Computed values

Within HSE06 on r2SCAN geometries, an In atom (bonded to 6 O; 3.02 Å from the defect) at interstitial H (charge -1; as a hydroxyl; nearest metals Zn at 2.3 Å, In at 2.5 Å, In at 2.6 Å, In at 3.0 Å and Ga at 3.5 Å) in underdense amorphous InGaZnO4 of density 5.53 g/cm³ (remark: such values missed their lab check, which had only other elements; a learned potential made the glass; metals trap two of the electrons, and in HSE06 such forms are almost never as stable as charge +1; includes a lasting rearrangement of the glass) is found to have an indium-115 quadrupolar coupling C_Q of 150 MHz.